Computed values

1. La2FeAlO6 [R-3, No. 148], Mg_Fe, 1-in-4 replacement: DFT-PBEsol a-axis lattice constant 5.390 angstrom, c-axis length 13.05 angstrom, doped-site bond distance d_avg, averaged over the 6 nearest neighbours 2.009 angstrom, change in cell volume per atom 1.341 %